Relaxed structures from a DFT study of the etch step (*O)SiF3 + Cl2(g) → *OCl + SiClF3(g) (Cl2 breaking the last Si-O back bond; once the site has reacted with 2 HF) on amorphous SiO2 with 4.1 OH per nm²

They can include metastable forms, forms that only their symmetry keeps from distorting, and reference structures, such as a clean host or a free molecule. Many lattices were held, and may come from another functional. Learned potentials proposed many of the starting structures, and made any amorphous part.

A slab (2 Cl, 3 F, 13 H, 59 O and 29 Si atoms), relaxed in r2SCAN+rVV10 with the first 34 atoms held:
106
Lattice="12.0481 0 0 -0.1842 12.0409 0 0 0 25" pbc="T T F"
H 6.495 8.504 6
H 1.397 2.37 6.221
H 5.891 4.253 6.189
H 11.44 11.547 6.235
O 0.269 11.591 6.618
O 0.771 2.226 6.933
O 8.161 3.645 7.092
H 10.633 4.226 7.212
Si 6.606 3.958 7.436
Si 6.571 8.685 7.449
Si 0.771 0.764 7.654
O 7.192 10.182 7.744
H 2.94 4.14 7.884
Si 9.444 3.98 8.027
O 5.941 2.668 8.148
O 7.549 7.546 8.092
O 5.076 8.57 8.086
O 2.237 0.405 8.21
O 6.488 5.182 8.481
O 9.145 0.083 8.704
O 11.695 0.874 8.784
O 9.067 5.368 8.81
O 3.884 10.753 8.875
O 9.703 2.679 8.951
Si 7.654 6.183 8.968
Si 7.948 10.878 9.001
Si 3.326 0.06 9.347
Si 10.2 1.178 9.301
Si 4.285 9.267 9.312
O 8.806 9.659 9.647
O 2.968 8.441 9.835
O 6.863 11.426 10.101
O 5.329 9.28 10.562
O 2.308 11.819 10.685
Si 2.948 4.266 9.351
O 2.971 5.865 9.494
O 4.483 1.149 9.661
Si 5.351 2.519 9.652
O 4.318 3.704 10.001
O 1.716 3.575 10.185
O 7.341 6.474 10.524
Si 2.873 7.021 10.588
O 6.585 2.671 10.69
O 10.268 1.039 10.906
Si 9.274 9.522 11.194
O 1.457 6.794 11.349
O 10.825 9.896 11.377
O 4.174 7.036 11.57
Si 1.285 3.241 11.726
O 9.018 8.038 11.749
Si 7.15 11.523 11.712
O 11.724 3.055 11.802
O 9.048 3.137 11.924
Si 7.687 7.137 11.947
Si 4.991 8.413 11.92
Si 7.526 2.536 12.006
Si 10.377 2.186 12.051
O 8.385 10.55 12.064
Si 2.059 0.27 12.153
O 7.772 0.954 12.152
O 2.045 1.895 12.248
O 0.366 11.778 12.324
O 6.441 8.029 12.502
O 1.697 4.52 12.666
Si 11.647 10.404 12.663
Si 1.222 6.072 12.782
O 5.96 11.16 12.753
O 4.002 9.234 12.893
O 7.999 6.044 13.077
O 0.609 9.205 13.051
O 6.755 3.066 13.323
O 11.743 6.128 13.345
O 2.799 11.605 13.28
O 10.43 1.465 13.497
O 2.042 7.034 13.829
H 7.219 3.663 13.948
O 10.667 10.836 13.894
Si 3.444 10.289 13.987
Si 1.299 8.419 14.297
H 6.574 1.453 14.401
Si 6.101 11.227 14.403
Si 10.761 0.289 14.546
Si 8.23 6.237 14.677
O 6.701 0.649 14.935
Si 11.29 6.538 14.872
O 9.721 6.836 14.921
O 2.355 9.48 14.907
O 4.645 10.765 14.944
O 7.175 10.134 14.963
H 8.082 10.456 15.057
O 8.053 4.696 15.163
O 0.087 0.719 15.289
O 0.094 7.902 15.27
H 7.154 8.148 15.258
O 7.156 7.187 15.399
O 9.526 0.17 15.61
O 11.565 5.351 15.936
H 0.403 0.178 16.018
H 8.234 4.387 16.054
H 0.413 5.078 16.141
F 8.328 2.35 16.52
Si 8.919 0.936 16.877
Cl 10.989 9.336 17.243
F 7.826 0.071 17.58
F 10.063 1.228 17.915
Cl 10.113 10.182 18.83

A slab (2 Cl, 3 F, 13 H, 59 O and 29 Si atoms), relaxed in r2SCAN+rVV10 with the first 34 atoms held:
106
Lattice="12.0481 0 0 -0.1842 12.0409 0 0 0 25" pbc="T T F"
H 6.495 8.504 6
H 1.397 2.37 6.221
H 5.891 4.253 6.189
H 11.44 11.547 6.235
O 0.269 11.591 6.618
O 0.771 2.226 6.933
O 8.161 3.645 7.092
H 10.633 4.226 7.212
Si 6.606 3.958 7.436
Si 6.571 8.685 7.449
Si 0.771 0.764 7.654
O 7.192 10.182 7.744
H 2.94 4.14 7.884
Si 9.444 3.98 8.027
O 5.941 2.668 8.148
O 7.549 7.546 8.092
O 5.076 8.57 8.086
O 2.237 0.405 8.21
O 6.488 5.182 8.481
O 9.145 0.083 8.704
O 11.695 0.874 8.784
O 9.067 5.368 8.81
O 3.884 10.753 8.875
O 9.703 2.679 8.951
Si 7.654 6.183 8.968
Si 7.948 10.878 9.001
Si 3.326 0.06 9.347
Si 10.2 1.178 9.301
Si 4.285 9.267 9.312
O 8.806 9.659 9.647
O 2.968 8.441 9.835
O 6.863 11.426 10.101
O 5.329 9.28 10.562
O 2.308 11.819 10.685
Si 2.935 4.26 9.357
O 2.96 5.858 9.501
O 4.486 1.147 9.664
Si 5.349 2.52 9.651
O 4.308 3.697 10.006
O 1.703 3.569 10.201
O 7.356 6.467 10.531
Si 2.869 7.019 10.592
O 6.594 2.683 10.677
O 10.249 1.026 10.906
Si 9.279 9.532 11.192
O 10.844 9.869 11.34
O 1.459 6.787 11.358
O 4.175 7.033 11.567
Si 1.278 3.227 11.745
Si 7.148 11.532 11.713
O 9.015 8.054 11.76
O 11.722 3 11.856
Si 4.986 8.414 11.917
Si 7.519 2.555 12.006
O 9.055 3.121 11.962
Si 7.688 7.148 11.951
Si 10.364 2.143 12.079
O 8.409 10.583 12.056
Si 2.068 0.268 12.155
O 7.733 0.971 12.175
O 2.058 1.89 12.261
O 0.374 11.764 12.29
O 6.441 8.045 12.491
Si 11.702 10.356 12.608
O 1.672 4.511 12.681
O 5.951 11.165 12.745
Si 1.209 6.067 12.791
O 3.991 9.228 12.888
O 0.683 9.174 12.984
O 7.991 6.087 13.117
O 6.722 3.138 13.289
O 11.725 6.145 13.341
O 2.799 11.602 13.286
O 10.377 1.367 13.508
O 2.04 7.01 13.848
H 7.146 3.76 13.908
O 10.75 10.758 13.865
Si 3.441 10.278 13.987
H 6.446 1.585 14.312
Si 1.302 8.41 14.288
Si 6.05 11.337 14.391
Si 10.884 0.213 14.502
Si 8.171 6.414 14.707
O 6.465 0.803 14.888
Si 11.288 6.565 14.875
O 2.35 9.475 14.909
O 4.644 10.746 14.943
O 9.718 6.834 14.962
O 7.227 10.382 14.996
O 0.238 0.711 15.136
H 7.304 8.5 15.148
O 0.076 7.939 15.246
H 8.057 10.847 15.176
O 7.755 4.979 15.343
O 7.211 7.545 15.314
O 9.719 0.025 15.714
F 8.778 2.487 15.704
H 0.593 0.252 15.901
O 11.612 5.38 15.934
H 0.477 5.192 16.161
H 7.762 4.877 16.299
Cl 10.104 10.936 16.853
Si 8.869 2.371 17.259
F 10.353 2.102 17.683
F 8.473 3.795 17.824
Cl 7.627 1.025 18.039

A slab (2 Cl, 3 F, 13 H, 59 O and 29 Si atoms), relaxed in r2SCAN+rVV10 with the first 34 atoms held:
106
Lattice="12.0481 0 0 -0.1842 12.0409 0 0 0 25" pbc="T T F"
H 6.495 8.504 6
H 1.397 2.37 6.221
H 5.891 4.253 6.189
H 11.44 11.547 6.235
O 0.269 11.591 6.618
O 0.771 2.226 6.933
O 8.161 3.645 7.092
H 10.633 4.226 7.212
Si 6.606 3.958 7.436
Si 6.571 8.685 7.449
Si 0.771 0.764 7.654
O 7.192 10.182 7.744
H 2.94 4.14 7.884
Si 9.444 3.98 8.027
O 5.941 2.668 8.148
O 7.549 7.546 8.092
O 5.076 8.57 8.086
O 2.237 0.405 8.21
O 6.488 5.182 8.481
O 9.145 0.083 8.704
O 11.695 0.874 8.784
O 9.067 5.368 8.81
O 3.884 10.753 8.875
O 9.703 2.679 8.951
Si 7.654 6.183 8.968
Si 7.948 10.878 9.001
Si 3.326 0.06 9.347
Si 10.2 1.178 9.301
Si 4.285 9.267 9.312
O 8.806 9.659 9.647
O 2.968 8.441 9.835
O 6.863 11.426 10.101
O 5.329 9.28 10.562
O 2.308 11.819 10.685
Si 2.95 4.268 9.349
O 2.969 5.866 9.492
Si 5.349 2.519 9.65
O 4.481 1.15 9.66
O 4.321 3.708 10.001
O 1.722 3.569 10.181
O 7.342 6.469 10.526
Si 2.87 7.021 10.587
O 6.582 2.666 10.687
O 10.271 1.045 10.905
Si 9.268 9.521 11.197
O 1.453 6.795 11.346
O 10.815 9.901 11.394
O 4.173 7.033 11.566
Si 1.289 3.243 11.723
Si 7.146 11.528 11.711
O 11.725 3.073 11.786
O 9.016 8.035 11.751
O 9.044 3.15 11.904
Si 4.99 8.409 11.919
Si 10.377 2.207 12.035
Si 7.529 2.537 11.999
Si 7.688 7.131 11.95
O 7.784 0.955 12.148
O 8.37 10.542 12.068
Si 2.057 0.266 12.155
O 2.037 1.892 12.25
O 0.366 11.773 12.331
O 6.439 8.022 12.504
O 1.707 4.521 12.66
Si 11.635 10.408 12.684
O 5.948 11.182 12.748
Si 1.224 6.072 12.781
O 4.005 9.231 12.894
O 8.004 6.041 13.083
O 0.58 9.204 13.09
O 6.756 3.065 13.317
O 11.747 6.116 13.346
O 2.796 11.597 13.281
O 10.427 1.497 13.482
O 2.046 7.036 13.822
H 7.22 3.657 13.945
O 10.653 10.866 13.904
Si 3.439 10.28 13.989
Si 1.288 8.406 14.322
H 6.551 1.468 14.383
Si 6.088 11.243 14.398
Si 10.738 0.327 14.539
Si 8.24 6.217 14.683
O 6.664 0.672 14.932
Si 11.304 6.511 14.883
O 9.732 6.804 14.941
O 2.357 9.468 14.915
O 7.175 10.155 14.948
O 4.642 10.758 14.944
H 8.091 10.461 14.962
O 8.048 4.676 15.168
H 7.151 8.13 15.237
O 0.043 0.767 15.314
O 0.105 7.862 15.298
O 7.173 7.176 15.412
O 9.474 0.21 15.564
O 11.574 5.297 15.92
H 0.314 0.214 16.055
H 8.236 4.365 16.057
H 0.419 4.977 16.068
F 8.346 2.311 16.695
Si 8.874 0.842 16.901
Cl 10.078 9.514 17.393
F 7.555 11.99 17.496
Cl -0.119 10.209 17.586
F 10.011 0.945 17.985

A slab (2 Cl, 3 F, 13 H, 59 O and 29 Si atoms), relaxed in r2SCAN+rVV10 with the first 34 atoms held:
106
Lattice="12.0481 0 0 -0.1842 12.0409 0 0 0 25" pbc="T T F"
H 6.495 8.504 6
H 1.397 2.37 6.221
H 5.891 4.253 6.189
H 11.44 11.547 6.235
O 0.269 11.591 6.618
O 0.771 2.226 6.933
O 8.161 3.645 7.092
H 10.633 4.226 7.212
Si 6.606 3.958 7.436
Si 6.571 8.685 7.449
Si 0.771 0.764 7.654
O 7.192 10.182 7.744
H 2.94 4.14 7.884
Si 9.444 3.98 8.027
O 5.941 2.668 8.148
O 7.549 7.546 8.092
O 5.076 8.57 8.086
O 2.237 0.405 8.21
O 6.488 5.182 8.481
O 9.145 0.083 8.704
O 11.695 0.874 8.784
O 9.067 5.368 8.81
O 3.884 10.753 8.875
O 9.703 2.679 8.951
Si 7.654 6.183 8.968
Si 7.948 10.878 9.001
Si 3.326 0.06 9.347
Si 10.2 1.178 9.301
Si 4.285 9.267 9.312
O 8.806 9.659 9.647
O 2.968 8.441 9.835
O 6.863 11.426 10.101
O 5.329 9.28 10.562
O 2.308 11.819 10.685
Si 2.947 4.267 9.35
O 2.969 5.866 9.495
O 4.483 1.149 9.661
Si 5.349 2.519 9.651
O 4.317 3.705 10.001
O 1.716 3.572 10.182
O 7.346 6.474 10.525
Si 2.87 7.021 10.59
O 6.584 2.672 10.688
O 10.267 1.04 10.906
Si 9.276 9.527 11.193
O 1.457 6.796 11.352
O 10.825 9.907 11.375
O 4.175 7.035 11.569
Si 1.288 3.244 11.726
Si 7.15 11.525 11.711
O 11.726 3.056 11.8
O 9.023 8.042 11.75
O 9.048 3.139 11.92
Si 7.694 7.14 11.946
Si 4.992 8.411 11.919
Si 10.378 2.19 12.049
Si 7.527 2.537 12.003
O 8.385 10.552 12.065
Si 2.062 0.275 12.153
O 7.771 0.955 12.152
O 2.052 1.899 12.246
O 0.367 11.789 12.328
O 6.444 8.027 12.501
O 1.7 4.523 12.66
Si 11.644 10.416 12.663
Si 1.22 6.071 12.786
O 5.961 11.16 12.753
O 4.005 9.232 12.895
O 0.609 9.221 13.05
O 8.016 6.052 13.079
O 6.755 3.066 13.322
O 11.731 6.13 13.329
O 2.804 11.607 13.278
O 10.426 1.473 13.497
O 2.03 7.044 13.829
H 7.215 3.671 13.941
O 10.659 10.846 13.892
Si 3.446 10.29 13.985
Si 1.295 8.43 14.295
H 6.578 1.449 14.403
Si 6.105 11.223 14.401
Si 10.762 0.299 14.547
Si 8.237 6.24 14.679
O 6.707 0.644 14.936
Si 11.31 6.542 14.856
O 9.734 6.82 14.944
O 2.355 9.485 14.909
O 4.65 10.76 14.943
O 7.182 10.132 14.961
H 8.09 10.452 15.045
O 8.045 4.699 15.16
O 0.093 0.719 15.285
O 0.075 7.928 15.262
H 7.163 8.156 15.256
O 7.17 7.196 15.404
O 9.531 0.187 15.618
O 11.768 5.326 15.823
H 0.4 0.182 16.021
H 8.126 4.4 16.068
F 8.273 2.353 16.505
H 11.948 5.506 16.748
Si 8.896 0.953 16.869
Cl 11.014 9.36 17.226
F 7.822 0.068 17.577
F 10.023 1.288 17.916
Cl 10.194 10.249 18.821

A slab (2 Cl, 3 F, 13 H, 59 O and 29 Si atoms), relaxed in r2SCAN+rVV10 with the first 34 atoms held:
106
Lattice="12.0481 0 0 -0.1842 12.0409 0 0 0 25" pbc="T T F"
H 6.495 8.504 6
H 1.397 2.37 6.221
H 5.891 4.253 6.189
H 11.44 11.547 6.235
O 0.269 11.591 6.618
O 0.771 2.226 6.933
O 8.161 3.645 7.092
H 10.633 4.226 7.212
Si 6.606 3.958 7.436
Si 6.571 8.685 7.449
Si 0.771 0.764 7.654
O 7.192 10.182 7.744
H 2.94 4.14 7.884
Si 9.444 3.98 8.027
O 5.941 2.668 8.148
O 7.549 7.546 8.092
O 5.076 8.57 8.086
O 2.237 0.405 8.21
O 6.488 5.182 8.481
O 9.145 0.083 8.704
O 11.695 0.874 8.784
O 9.067 5.368 8.81
O 3.884 10.753 8.875
O 9.703 2.679 8.951
Si 7.654 6.183 8.968
Si 7.948 10.878 9.001
Si 3.326 0.06 9.347
Si 10.2 1.178 9.301
Si 4.285 9.267 9.312
O 8.806 9.659 9.647
O 2.968 8.441 9.835
O 6.863 11.426 10.101
O 5.329 9.28 10.562
O 2.308 11.819 10.685
Si 2.946 4.267 9.35
O 2.967 5.865 9.496
Si 5.347 2.52 9.649
O 4.482 1.15 9.66
O 4.315 3.705 10
O 1.715 3.568 10.18
O 7.344 6.472 10.525
Si 2.87 7.022 10.591
O 6.582 2.673 10.684
O 10.269 1.045 10.907
Si 9.273 9.526 11.196
O 1.457 6.791 11.353
O 10.821 9.904 11.388
O 4.174 7.037 11.571
Si 1.288 3.241 11.723
Si 7.15 11.528 11.711
O 11.725 3.06 11.805
O 9.019 8.041 11.751
O 9.042 3.151 11.906
Si 7.69 7.138 11.948
Si 4.99 8.414 11.921
Si 10.37 2.201 12.043
Si 7.524 2.541 11.997
O 7.777 0.96 12.144
O 8.382 10.552 12.065
Si 2.059 0.268 12.154
O 2.043 1.895 12.254
O 0.363 11.787 12.32
O 6.442 8.027 12.502
O 1.708 4.517 12.66
Si 11.642 10.417 12.674
Si 1.226 6.066 12.787
O 5.959 11.171 12.752
O 4.007 9.237 12.896
O 8.009 6.047 13.079
O 0.601 9.22 13.067
O 6.749 3.067 13.314
O 11.738 6.106 13.333
O 2.798 11.602 13.281
O 10.401 1.496 13.499
O 2.03 7.041 13.83
H 7.206 3.669 13.94
O 10.662 10.863 13.901
Si 3.444 10.288 13.994
Si 1.292 8.426 14.308
H 6.567 1.463 14.381
Si 6.101 11.237 14.401
Si 10.749 0.313 14.545
Si 8.234 6.228 14.68
O 6.694 0.666 14.925
Si 11.317 6.522 14.86
O 9.739 6.78 14.942
O 2.364 9.47 14.914
O 4.649 10.767 14.943
O 7.183 10.151 14.962
H 8.089 10.475 15.051
O 8.021 4.687 15.159
O 0.103 0.61 15.297
O 0.073 7.908 15.268
H 7.186 8.158 15.273
O 7.181 7.196 15.409
H 0.335 1.513 15.527
O 9.51 0.21 15.605
O 11.781 5.308 15.835
H 8.102 4.387 16.067
F 8.322 2.361 16.58
H 11.951 5.519 16.757
Si 8.868 0.914 16.887
Cl 10.644 9.152 17.199
F 7.729 0.052 17.514
F 9.978 1.133 17.98
Cl 9.504 9.821 18.697

A slab (2 Cl, 3 F, 13 H, 59 O and 29 Si atoms), relaxed in r2SCAN+rVV10 with the first 34 atoms held:
106
Lattice="12.0481 0 0 -0.1842 12.0409 0 0 0 25" pbc="T T F"
H 6.495 8.504 6
H 1.397 2.37 6.221
H 5.891 4.253 6.189
H 11.44 11.547 6.235
O 0.269 11.591 6.618
O 0.771 2.226 6.933
O 8.161 3.645 7.092
H 10.633 4.226 7.212
Si 6.606 3.958 7.436
Si 6.571 8.685 7.449
Si 0.771 0.764 7.654
O 7.192 10.182 7.744
H 2.94 4.14 7.884
Si 9.444 3.98 8.027
O 5.941 2.668 8.148
O 7.549 7.546 8.092
O 5.076 8.57 8.086
O 2.237 0.405 8.21
O 6.488 5.182 8.481
O 9.145 0.083 8.704
O 11.695 0.874 8.784
O 9.067 5.368 8.81
O 3.884 10.753 8.875
O 9.703 2.679 8.951
Si 7.654 6.183 8.968
Si 7.948 10.878 9.001
Si 3.326 0.06 9.347
Si 10.2 1.178 9.301
Si 4.285 9.267 9.312
O 8.806 9.659 9.647
O 2.968 8.441 9.835
O 6.863 11.426 10.101
O 5.329 9.28 10.562
O 2.308 11.819 10.685
Si 2.95 4.27 9.348
O 2.971 5.868 9.489
Si 5.346 2.519 9.649
O 4.481 1.15 9.66
O 4.319 3.708 10
O 1.72 3.572 10.178
O 7.345 6.469 10.526
Si 2.868 7.02 10.587
O 6.58 2.667 10.686
O 10.27 1.045 10.906
Si 9.267 9.526 11.199
O 1.452 6.792 11.342
O 10.811 9.916 11.401
O 4.173 7.033 11.566
Si 1.291 3.248 11.722
Si 7.143 11.531 11.71
O 11.726 3.074 11.787
O 9.016 8.039 11.753
O 9.043 3.156 11.894
Si 7.689 7.133 11.95
Si 4.988 8.409 11.919
Si 10.376 2.212 12.029
Si 7.528 2.54 11.994
O 7.783 0.958 12.149
O 8.365 10.543 12.07
Si 2.059 0.272 12.155
O 2.044 1.898 12.246
O 0.363 11.792 12.336
O 6.438 8.02 12.504
O 1.704 4.525 12.658
Si 11.631 10.428 12.69
O 5.943 11.187 12.745
Si 1.221 6.076 12.782
O 4.003 9.233 12.892
O 8.006 6.041 13.083
O 0.577 9.226 13.095
O 6.76 3.069 13.315
O 11.735 6.119 13.33
O 2.796 11.6 13.281
O 10.415 1.519 13.486
O 2.034 7.053 13.814
H 7.222 3.671 13.934
O 10.647 10.89 13.908
Si 3.436 10.28 13.989
Si 1.281 8.417 14.324
H 6.546 1.466 14.382
Si 6.083 11.24 14.394
Si 10.703 0.344 14.547
Si 8.245 6.229 14.681
O 6.653 0.67 14.932
Si 11.318 6.524 14.873
O 9.739 6.808 14.926
O 2.355 9.474 14.918
O 7.172 10.151 14.94
H 8.09 10.453 14.946
O 4.642 10.753 14.943
O 8.078 4.684 15.18
H 7.145 8.133 15.249
O 0.087 7.885 15.291
O 12.024 0.811 15.359
O 7.178 7.177 15.421
O 9.419 0.217 15.546
H 11.575 4.456 15.73
O 11.772 5.376 15.921
H 0.213 0.287 16.133
H 8.008 4.444 16.107
F 8.259 2.297 16.692
Si 8.803 0.831 16.885
Cl 9.978 9.497 17.352
F 7.503 11.959 17.482
Cl 11.824 10.202 17.569
F 9.944 0.949 17.964

A slab (1 Cl, 13 H, 59 O and 28 Si atoms), relaxed in r2SCAN+rVV10 with the first 34 atoms held:
101
Lattice="12.0481 0 0 -0.1842 12.0409 0 0 0 25" pbc="T T F"
H 6.495 8.504 6
H 1.397 2.37 6.221
H 5.891 4.253 6.189
H 11.44 11.547 6.235
O 0.269 11.591 6.618
O 0.771 2.226 6.933
O 8.161 3.645 7.092
H 10.633 4.226 7.212
Si 6.606 3.958 7.436
Si 6.571 8.685 7.449
Si 0.771 0.764 7.654
O 7.192 10.182 7.744
H 2.94 4.14 7.884
Si 9.444 3.98 8.027
O 5.941 2.668 8.148
O 7.549 7.546 8.092
O 5.076 8.57 8.086
O 2.237 0.405 8.21
O 6.488 5.182 8.481
O 9.145 0.083 8.704
O 11.695 0.874 8.784
O 9.067 5.368 8.81
O 3.884 10.753 8.875
O 9.703 2.679 8.951
Si 7.654 6.183 8.968
Si 7.948 10.878 9.001
Si 3.326 0.06 9.347
Si 10.2 1.178 9.301
Si 4.285 9.267 9.312
O 8.806 9.659 9.647
O 2.968 8.441 9.835
O 6.863 11.426 10.101
O 5.329 9.28 10.562
O 2.308 11.819 10.685
Si 2.946 4.268 9.349
O 2.968 5.866 9.49
Si 5.347 2.52 9.65
O 4.481 1.15 9.661
O 4.316 3.706 10.001
O 1.716 3.574 10.185
O 7.338 6.469 10.525
Si 2.872 7.02 10.587
O 6.581 2.676 10.687
O 10.27 1.042 10.906
Si 9.269 9.52 11.196
O 1.459 6.79 11.35
O 10.825 9.879 11.382
O 4.175 7.033 11.566
Si 1.287 3.243 11.727
Si 7.149 11.527 11.715
O 11.724 3.064 11.802
O 9.007 8.037 11.752
O 9.048 3.147 11.908
Si 4.986 8.414 11.919
Si 10.375 2.198 12.041
Si 7.527 2.545 11.997
Si 7.678 7.135 11.95
O 8.393 10.562 12.06
Si 2.056 0.267 12.152
O 7.766 0.963 12.153
O 2.037 1.892 12.25
O 0.365 11.766 12.315
O 6.435 8.031 12.505
O 1.703 4.517 12.669
Si 11.653 10.388 12.662
Si 1.233 6.072 12.787
O 5.96 11.163 12.755
O 3.99 9.234 12.884
O 7.982 6.044 13.088
O 0.607 9.19 13.066
O 6.765 3.107 13.308
O 2.79 11.603 13.283
O 11.756 6.124 13.355
O 10.414 1.483 13.493
O 2.059 7.032 13.827
H 7.259 3.669 13.935
O 10.688 10.843 13.899
Si 3.441 10.285 13.985
Si 1.305 8.407 14.314
H 6.499 1.518 14.363
Si 6.081 11.281 14.408
Si 10.797 0.305 14.516
Si 8.248 6.274 14.679
O 6.583 0.727 14.919
Si 11.283 6.564 14.868
O 9.724 6.921 14.883
O 2.358 9.477 14.913
O 4.639 10.758 14.94
O 7.194 10.249 14.998
O 0.116 0.778 15.243
O 8.133 4.746 15.242
H 7.169 8.18 15.244
O 0.119 7.883 15.298
H 8.026 10.674 15.257
O 7.16 7.22 15.389
O 9.56 0.052 15.608
H 0.483 0.221 15.935
O 11.453 5.343 15.926
H 8.706 4.457 15.956
H 0.259 4.923 16.045
Cl 9.258 1.357 16.635

A slab (1 Cl, 13 H, 59 O and 28 Si atoms), relaxed in r2SCAN+rVV10 with the first 34 atoms held:
101
Lattice="12.0481 0 0 -0.1842 12.0409 0 0 0 25" pbc="T T F"
H 6.495 8.504 6
H 1.397 2.37 6.221
H 5.891 4.253 6.189
H 11.44 11.547 6.235
O 0.269 11.591 6.618
O 0.771 2.226 6.933
O 8.161 3.645 7.092
H 10.633 4.226 7.212
Si 6.606 3.958 7.436
Si 6.571 8.685 7.449
Si 0.771 0.764 7.654
O 7.192 10.182 7.744
H 2.94 4.14 7.884
Si 9.444 3.98 8.027
O 5.941 2.668 8.148
O 7.549 7.546 8.092
O 5.076 8.57 8.086
O 2.237 0.405 8.21
O 6.488 5.182 8.481
O 9.145 0.083 8.704
O 11.695 0.874 8.784
O 9.067 5.368 8.81
O 3.884 10.753 8.875
O 9.703 2.679 8.951
Si 7.654 6.183 8.968
Si 7.948 10.878 9.001
Si 3.326 0.06 9.347
Si 10.2 1.178 9.301
Si 4.285 9.267 9.312
O 8.806 9.659 9.647
O 2.968 8.441 9.835
O 6.863 11.426 10.101
O 5.329 9.28 10.562
O 2.308 11.819 10.685
Si 2.942 4.268 9.351
O 2.965 5.866 9.494
Si 5.346 2.521 9.648
O 4.482 1.15 9.66
O 4.312 3.704 10.001
O 1.71 3.577 10.187
O 7.347 6.466 10.528
Si 2.869 7.022 10.59
O 6.584 2.676 10.679
O 10.262 1.04 10.905
Si 9.268 9.525 11.197
O 1.455 6.795 11.354
O 10.822 9.888 11.378
O 4.173 7.034 11.568
Si 1.282 3.244 11.73
Si 7.146 11.531 11.713
O 11.721 3.051 11.809
O 9.011 8.042 11.757
O 9.045 3.146 11.917
Si 4.988 8.412 11.919
Si 10.368 2.191 12.046
Si 7.522 2.547 11.995
Si 7.686 7.133 11.953
O 8.386 10.562 12.063
Si 2.056 0.274 12.151
O 7.764 0.966 12.153
O 2.044 1.898 12.249
O 0.361 11.78 12.299
O 6.437 8.023 12.504
O 1.689 4.523 12.67
Si 11.663 10.396 12.651
O 5.951 11.175 12.75
Si 1.216 6.076 12.789
O 3.996 9.235 12.887
O 0.636 9.206 13.031
O 8.003 6.047 13.094
O 6.739 3.106 13.295
O 11.737 6.14 13.35
O 2.788 11.605 13.281
O 10.398 1.462 13.491
O 2.04 7.034 13.837
H 7.204 3.687 13.928
O 10.711 10.836 13.901
Si 3.441 10.287 13.983
Si 1.295 8.423 14.299
H 6.503 1.518 14.354
Si 6.075 11.289 14.402
Si 10.836 0.307 14.515
Si 8.227 6.266 14.692
O 6.579 0.732 14.918
Si 11.299 6.563 14.882
O 9.725 6.835 14.942
O 2.354 9.483 14.911
O 4.639 10.759 14.94
O 7.186 10.242 14.98
H 8.062 10.625 15.114
O 0.192 0.758 15.182
O 8.016 4.739 15.232
O 0.085 7.932 15.267
H 7.191 8.208 15.257
O 7.168 7.248 15.397
O 9.586 0.267 15.626
H 0.591 0.189 15.844
O 11.607 5.383 15.948
H 8.054 4.553 16.172
H 0.469 5.157 16.151
Cl 9.824 11.365 16.972

A slab (1 Cl, 13 H, 59 O and 28 Si atoms), relaxed in r2SCAN+rVV10 with the first 34 atoms held:
101
Lattice="12.0481 0 0 -0.1842 12.0409 0 0 0 25" pbc="T T F"
H 6.495 8.504 6
H 1.397 2.37 6.221
H 5.891 4.253 6.189
H 11.44 11.547 6.235
O 0.269 11.591 6.618
O 0.771 2.226 6.933
O 8.161 3.645 7.092
H 10.633 4.226 7.212
Si 6.606 3.958 7.436
Si 6.571 8.685 7.449
Si 0.771 0.764 7.654
O 7.192 10.182 7.744
H 2.94 4.14 7.884
Si 9.444 3.98 8.027
O 5.941 2.668 8.148
O 7.549 7.546 8.092
O 5.076 8.57 8.086
O 2.237 0.405 8.21
O 6.488 5.182 8.481
O 9.145 0.083 8.704
O 11.695 0.874 8.784
O 9.067 5.368 8.81
O 3.884 10.753 8.875
O 9.703 2.679 8.951
Si 7.654 6.183 8.968
Si 7.948 10.878 9.001
Si 3.326 0.06 9.347
Si 10.2 1.178 9.301
Si 4.285 9.267 9.312
O 8.806 9.659 9.647
O 2.968 8.441 9.835
O 6.863 11.426 10.101
O 5.329 9.28 10.562
O 2.308 11.819 10.685
Si 2.945 4.27 9.349
O 2.963 5.867 9.497
Si 5.344 2.521 9.647
O 4.48 1.151 9.659
O 4.315 3.707 10
O 1.715 3.572 10.18
O 7.344 6.463 10.529
Si 2.867 7.023 10.592
O 6.58 2.672 10.679
O 10.263 1.048 10.907
Si 9.265 9.521 11.198
O 1.452 6.798 11.354
O 10.816 9.886 11.391
O 4.17 7.036 11.571
Si 1.278 3.248 11.72
Si 7.147 11.53 11.714
O 11.714 3.075 11.787
O 9.008 8.037 11.756
O 9.034 3.157 11.905
Si 4.986 8.413 11.921
Si 10.365 2.212 12.034
Si 7.518 2.544 11.994
Si 7.684 7.129 11.953
O 7.771 0.964 12.15
O 8.381 10.554 12.064
Si 2.05 0.269 12.15
O 2.025 1.897 12.253
O 0.355 11.777 12.29
O 6.434 8.016 12.506
O 1.689 4.522 12.664
Si 11.649 10.405 12.665
Si 1.213 6.076 12.788
O 5.954 11.174 12.752
O 4 9.239 12.891
O 8.006 6.041 13.092
O 0.608 9.21 13.062
O 6.735 3.088 13.299
O 11.729 6.133 13.343
O 2.784 11.601 13.277
O 10.411 1.511 13.491
O 2.031 7.035 13.837
H 7.19 3.679 13.93
O 10.693 10.875 13.903
Si 3.435 10.289 13.989
Si 1.29 8.424 14.314
H 6.547 1.487 14.37
Si 6.079 11.268 14.405
Si 10.854 0.344 14.509
Si 8.227 6.241 14.691
O 6.619 0.699 14.933
Si 11.318 6.541 14.884
O 2.363 9.469 14.914
O 4.634 10.768 14.942
O 9.737 6.767 14.958
O 7.164 10.186 14.973
O 0.265 0.613 15.159
O 7.991 4.712 15.223
H 7.182 8.187 15.248
H 8.042 10.536 15.168
O 0.087 7.912 15.288
O 7.182 7.228 15.407
H 0.445 1.476 15.538
O 9.629 0.408 15.636
O 11.722 5.35 15.917
H 7.942 4.535 16.164
H 0.463 5.486 16.445
Cl 9.697 11.388 16.932
